Simulation summary

With PBE0-D3(BJ)//ωB97X-D3(BJ), we obtain for the gas-phase dissociative electron attachment e⁻ + ZrCl(OMe) → ZrCl⁻ + OCH3 (remark: not checked against measurements; a ground state's spin is unsure) a 0 K thermochemical limit for the reaction of 4.07 eV.

With HISS, we obtain for O interstitial in amorphous In-Zn-O (In:Zn = 2:1) (at a site where it rests at charge 0 as a peroxide ion, with O bonded to In at 2.17 Å, In at 2.18 Å, and O bonded to In at 2.14 Å, In at 2.26 Å) (remark: a learned potential made the glass; not checked against measurements, and a related check on crystals missed; a single hole may be bound too weakly; one site in one model) a (0/-1) acceptor level below the conduction band of 0.50 eV, a (-1/-2) double acceptor level below the conduction band of 1.61 eV, a (0/-1) acceptor level above the valence band of 2.36 eV and a (-1/-2) double acceptor level above the valence band of 1.25 eV.

With LAK on r²SCAN geometries, we obtain for an O atom (bonded to 2 In and 2 Zn; to 2 In and 1 Zn without the defect; 3.44 Å from the defect) at interstitial H (charge -1; as a hydroxyl; nearest metals In at 2.4 Å, In at 2.5 Å, Ga at 2.6 Å, Zn at 2.7 Å and Zn at 2.8 Å) in amorphous indium gallium zinc oxide with an atomic ratio of In:Ga:Zn = 3:1:2 (remark: such values missed their lab check; a learned potential made the glass; metals trap two of the electrons, and in HSE06 such forms are almost never as stable as charge +1) a nuclear quadrupole coupling constant C_Q of ¹⁷O of 2.62 MHz.

Calculations on the first transition state of Mo-O bond breaking in the wet etching of MoO3 by aqueous HF2⁻ (cluster model MoO2(OH)-OMoO2OH) (3 further explicit waters, etchant at 1 mol/L, a path on which the metal first binds the new group; at this point: Mo-F forms and H transfer) with B3LYP-D4/C-PCM yield a r(Mo–O_leaving) of 1.889 Å, an imaginary-mode frequency ν_i (magnitude) of 275 cm^-1, a r(Mo–F, forming) of 2.452 Å and an entering group–reaction centre–leaving group angle of 74 deg.

With transition-state theory on r²SCAN+rVV10, we obtain for tricarbonyl(2,3-dimethylbutadiene)ruthenium adsorbed on a full inhibitor layer of trimethoxy(propyl)silane (bound by Si(nPr)(OMe)3 + H* → SiC5H13O2* + CH4O; 2.8 per nm²) on a-SiO2 with an OH site density of 4.1 sites/nm² (1.45 nm² cell) (remark: not checked against measurements; one patch of a glass that a learned potential made; the slab has a lower form; with estimated vibrations) a lg(k_des/s⁻¹), molecular desorption, T = 150 °C of 12.6.

With HSE06 on r²SCAN geometries, we obtain for an H that isn't a hydroxyl's at an O vacancy holding one H (charge 0; with one electron trapped on metals) in amorphous InGaZnO4 (remark: not checked against measurements; a learned potential made the glass; such forms are almost never the stable ones; most sites may ionize in a larger cell; some sites aren't minima in HSE06; some sites ionize in HSE06) a ¹H isotropic hyperfine coupling a_iso averaged over 16 sites of 57 MHz, a min a_iso(¹H) over 16 sites of 3 MHz, a ¹H isotropic hyperfine parameter (upper end of the range over 16 sites) of 265 MHz, a SD (1σ) of ¹H a_iso over 16 sites of 72 MHz, an isotropic ¹H hyperfine coupling (mean over the 4 sites where it's bonded to 1 Ga) of 95 MHz and an isotropic ¹H hyperfine coupling (mean over the 3 sites where it's bonded to 1 Ga and 1 Zn) of 42 MHz.

With DD-r²SCAN, we obtain for Co on Ga's site in wurtzite GaN (P63mc) (in its lowest form at each charge) (remark: not checked against measurements) a lowest principal elastic dipole moment at charge -1 and E_F = E_v (positive sign: defect expands the lattice) of 1.9 eV, an elastic dipole P_mid (intermediate eigenvalue, positive for outward expansion of the crystal), charge -1, E_F = VBM of 1.9 eV and a maximum eigenvalue of the elastic dipole tensor P_ij for q = -1 and E_F = E_VBM (positive = expansive) of 4.5 eV.

With PBEsol on r²SCAN geometries, we obtain for Ti-site Cu at the energy barrier top for 1/2[1-10] shear on (110) in TiN (Fm-3m) (remark: not checked against measurements) a segregation energy at the site closest to the fault plane (negative = bound) of -0.814 eV.